Simulation summary

Sc2Mn3Co in C2/m was studied in r2SCAN, where its average Bader charge of Sc equals 1.43 e, its average Bader charge of Mn equals -0.53 e and its average Bader charge of Co equals -1.26 e.

Sn4Ga2Mn6Y in P6/mmm was studied in r2SCAN, where its average Bader charge of Y equals 1.61 e, its average Bader charge of Mn equals 0.27 e, its average Bader charge of Ga equals -0.78 e and its average Bader charge of Sn equals -0.42 e.